First-principles data

DFT-r2SCAN run on Cd5 Hg1 Se3 Te3 in P3m1, No. 156, P on the Se site (PSe) (site 1 of 3), 1 in every 9 substituted finished: substitution energy = 2.07 eV